Calculated properties

transition-state theory on optB88-vdW//r2SCAN+rVV10 gives MoCl5 adsorbed on a full inhibitor layer of acetic acid (bound by AcOH → C2H3O2* + ½ H2; 7.6 per nm²), less one molecule per cell, on Ru (0001), bare (1.57 nm² cell, gas at 10 Pa) (remark: not checked against measurements; the adsorbed precursor is ionized, so this holds only at about one per cell; with estimated vibrations) a log10 θ<sub>eq</sub> of the intact molecule at 400 °C, neglecting reactions of -1.0. harmonic transition-state theory on r2SCAN+rVV10//rev-vdW-DF2 gives the reaction SiCl4* → SiCl3* + Cl* on Mo(321) (remark: the same calculation in rev-vdW-DF2 missed its lab check on barriers; further bonds break past the saddle) a base-10 logarithm of the forward reaction rate constant in s⁻¹ at 200 °C of 12.1, a base-10 logarithm of the forward reaction rate constant in s⁻¹ at 300 °C of 12.3, a base-10 logarithm of the forward reaction rate constant in s⁻¹ at 400 °C of 12.4, a base-10 logarithm of the per-site reverse rate constant in s⁻¹ at 300 °C and unit coverages of -8.0 and a base-10 logarithm of the reactive sticking coefficient at 300 °C of 0.0. PBEsol on HSE06 geometries predicts that an interstitial H atom neighboring a Mg dopant on a Si site in β-Si<sub>3</sub>N<sub>4</sub> (charge 0, spin 1/2, about Cs symmetry, nucleus: Si with 4 N at 1.71 to 1.73 Å, 1.73 Å from the atom with the most spin) has a Voronoi spin population of the atom of 0.007 electrons. optB88-vdW//rev-vdW-DF2 predicts that the reaction CH3* + O* → CH2* + OH* on Ir(111) (remark: not checked against measurements) has an energy of reaction with all species adsorbed separately of 0.25 eV. BEEF-vdW on rev-vdW-DF2 geometries gives an ordered monolayer of the thiol C18H38S (R-SH → RS* + ½ H2, R = octadecyl) on bare (100)-oriented copper surface (4.51 molecules per nm², 2 per cell) (remark: not checked against measurements; without the metal adatoms that real thiolates bind) a monolayer formation energy per molecule from the uncoated substrate and the vapor (negative values favorable) of -2.26 eV. rev-vdW-DF2 gives AlCl3F* -> AlCl2F* + Cl* on γ-TiAl(110) with Al termination an Al-Cl bond length in the transition state (breaking bond) of 2.79 Å, a ν<sub>imag</sub> of the transition state (magnitude, slab frozen) of 41 cm⁻¹, a total net Bader charge of the adsorbed species in the TS geometry of -2.06 e and a ZPE(TS) − ZPE(reactant state) of 0.00 eV. r2SCAN+rVV10 predicts that an interstitial Ti atom in 2H-MoS<sub>2</sub> (remark: this charge state isn't settled) has a Bader charge of the Ti atom in charge state 0 of 1.44 e. r2SCAN+rVV10//rev-vdW-DF2 predicts that the C(CH<sub>2</sub>CH<sub>3</sub>)(O)CHCHCHCH ring adsorbed on Co(0001) (remark: the same calculation in rev-vdW-DF2 missed its lab check) has a ΔE<sub>form</sub> with CH<sub>4</sub>, H<sub>2</sub>O and H<sub>2</sub> gases as the energy reference of 6.44 eV. ωB97M-V//ωB97X-D3(BJ) predicts that cleavage of free C<sub>2</sub>F<sub>3</sub>I⁺ into CF<sub>2</sub>CI and F with the charge retained on the F fragment (parent molecule: trifluoroiodoethylene) (remark: not checked against measurements) has an E<sub>diss</sub> at 0 K of 13.20 eV. PBEsol (partly with r2SCAN force constants) + T-matrix and Boltzmann transport gives an interstitial F atom in beta-SiC (charge +1, no free-carrier scattering) (remark: the same calculation in r2SCAN missed its lab check on dopants that give free carriers; the defect's scattering is probably a little low; may not be converged in the phonon mesh; from a small supercell, whose images affect the defect strongly; rough, as an atom is too loosely held to be harmonic) a defect concentration n<sub>d</sub> that lowers κ<sub>L</sub> by 10% at 300 K of 9.1e+18 cm⁻³ and a defect concentration n<sub>d</sub> that lowers κ<sub>L</sub> by 50% at 300 K of 1.6e+20 cm⁻³. r2SCAN+rVV10 gives h-BN-like Al<sub>0.67</sub>Sc<sub>0.33</sub>N with 8.33% La substitution on the cation sublattice, layers constrained to be planar (clamped to the wurtzite phase's (0001) plane at +3% biaxial strain, one quasi-random Al28Sc16La4N48 cell) a mean Bader net atomic charge on aluminum of 2.50 e, a mean Bader net atomic charge on scandium of 1.87 e, a mean Bader net atomic charge on lanthanum of 1.75 e and a mean Bader net atomic charge on nitrogen of -2.23 e. r2SCAN+rVV10//rev-vdW-DF2 predicts that the (201) surface of CuAl (C2/m) (outer planes as cut: Cu2/Cu/AlCu/Al at depths of 0.0/0.1/0.7/0.8 Å, axes: 12.1 × 4.1 × 6.9 Å) (remark: not checked against measurements) has a workfunction of 4.66 eV. HSE06 ΔSCF on r2SCAN geometries gives an In atom (neighbours O at 2.02, 2.08, 2.16 and 2.18 Å; H at 1.85 Å; nearest metal In at 3.17 Å; 1.85 Å from the defect) at an O vacancy holding one H (charge -1; as H on metal; the missing O was bonded to 3 In; nearest metals In at 1.5 Å, In at 2.1 Å, In at 2.4 Å, Zn at 2.4 Å and In at 3.6 Å) in indium zinc oxide (amorphous, 2 In per 1 Zn) (remark: not checked against measurements; a learned potential made the glass; it may ionize in a larger cell; metals trap two of the electrons, and in HSE06 such forms are almost never as stable as charge +1; includes a lasting rearrangement of the glass; without the cell's charged background, about 0.2 eV higher per unit of positive charge) an In 3d chemical shift in binding energy, referenced to the average of all In sites in the defect-free film of -0.13 eV. RPBE on r2SCAN+rVV10 geometries gives lone Zr atom on a substrate-free h-BN monolayer having a single vacancy at an N site (remark: the same calculation in r2SCAN+rVV10 missed its lab check; a lower state that displaces an atom of the sheet isn't counted) an adsorption energy at the most stable site, relative to the isolated atom (positive = bound) of 3.33 eV and a ΔE at the most stable site, relative to an adatom on the defect-free sheet of -2.87 eV. ωB97M-V//ωB97X-D3(BJ) predicts that gaseous MgH(NMe2) (name: (dimethylamido)hydridomagnesium) has a N 2p contribution to the orbital from which the electron is removed in vertical ionisation of 77 %, a H 1s contribution to the orbital from which the electron is removed in vertical ionisation of 18 % and a root-mean-square radius of the orbital emptied on vertical ionisation of 1.5 Å. ωB97M-V/C-PCM//B3LYP-D4 predicts that HF<sub>2</sub>⁻ attack on Si(OH)<sub>2</sub>F-OH in aqueous solution with Si–O bond cleavage (3 further explicit waters, etchant at 1 mol/L, associative path) (remark: this method missed its lab check) has a maximum Gibbs energy rise from the reactants or any minimum to a later transition state at 25 °C of 32.5 kJ/mol and a base-10 logarithm of the per-bond Eyring rate in s⁻¹ at 25 °C and an etchant concentration of 1 mol L⁻¹ of 7.1.